First-principles data

Formula	Case	Theory	Remark	Stable charge with the Fermi level at the VBM of amorphous ZrO2 [e]	Stable charge with the Fermi level at the CBM of amorphous ZrO2 [e]
oxygen vacancy near the a-ZrO2/a-Al2O3 interface	5.4 Å deep in the a-ZrO2 layer measured from interface 1, bonded to 3 Zr	TASK	one site in one model; shallow levels aren't counted; a lower structure may be missing	2	0.00